Computed values

| crystal | symmetry | functional | atomic volume [Å^3/atom] |
|---|---|---|---|
| Ti2ZrC | C2/m | HSE06 | 15.5 |